Simulation summary

Q: What does RPBE-D3//r²SCAN+rVV10 give for CHF3 adsorption on OH- and H-covered Si(100)-2×1, one OH and one H per dimer, all OH on the same side of the row (adsorbed as the whole molecule, 0.85 per square nanometre) (remark: not checked against measurements)?
A: The adsorption energy E_ads (negative = exothermic) is -0.18 eV.

Task: estimate the HSE06-D3//r²SCAN+rVV10 result for HfCp2Me2 adsorbed on amorphous Al2O3 with 7.2 OH per nm² (adsorbed as the whole molecule, 0.90 per square nanometre) (remark: not checked against measurements; one small patch, and a learned potential made the glass; the surface is metastable, as it has a lower form).
Answer: adsorption energy E_ads (negative = exothermic) -1.17 eV

Q: What does RPA@PBEsol//r²SCAN+rVV10 give for NH3 adsorbed on α-cristobalite SiO2(101) with 4.9 Si-H per nm² (coverage 0.61 per nm², intact) (remark: not checked against measurements)?
A: The adsorption energy E_ads (negative = exothermic) is -0.15 eV.

Q: What does RPA@PBEsol//r²SCAN+rVV10 give for AlMe3 adsorbed on fluorinated monoclinic HfO2(-111), with 18.3 F per nm² (adsorbed as the whole molecule, 0.76 per square nanometre) (remark: not checked against measurements; partly dissociated, with a bond stretched by over 18%; counts from the monomer, though the vapour can be largely dimers; the surface is metastable, as it has a lower form; at best metastable, as a reacted form is lower in r2SCAN+rVV10; a bond of the surface opens)?
A: The adsorption energy E_ads (negative = exothermic) is -0.84 eV.

Q: What does rev-vdW-DF2 give for CH3 adsorbed on the Mo(110) surface precovered with 10.7 × 10^14 F atoms/cm² (periodic surface cell of 1.12 square nanometres) (remark: this method missed its lab check on clean surfaces; the layer has a lower arrangement that the search missed)?
A: The E_ads (negative if bound) is -2.34 eV and the adsorption energy difference from the bare surface (positive if weaker) is 0.34 eV.

Task: estimate the r²SCAN+rVV10 result for tricarbonyl(1,3-cyclohexadiene)ruthenium adsorbed on bare Ru(0001) (adsorbed as the whole molecule, 0.99 per square nanometre) (remark: this method missed its lab check; at best metastable, as a reacted form is lower in r2SCAN+rVV10).
Answer: adsorption energy E_ads (negative = exothermic) -4.23 eV

Q: What does RPBE-D3//r²SCAN+rVV10 give for HNMe2 adsorbed on bare rutile TiO2(110) (coverage 0.87 per nm², intact) (remark: depends on the slab's thickness)?
A: The adsorption energy E_ads (negative = exothermic) is -1.62 eV.

Task: estimate the RPBE//rev-vdW-DF2 result for NHNH adsorbed on the Ir(211) surface (remark: the same calculation in rev-vdW-DF2 missed its lab check).
Answer: E_ads (negative if bound) -2.32 eV and E_f (vs. NH3(g), H2(g)) 0.93 eV